{"compound": "monoclinic HfSnGe2O8", "space_group": "P2/m, no. 10", "method": "rSCAN", "calculated E_g [eV]": 2.04}
{"compound": "tetragonal CaBiS2F", "space_group": "P4/nmm, no. 129", "method": "r2SCAN+D3(BJ)-ATM", "calculated lowest direct bandgap [eV]": 0.999}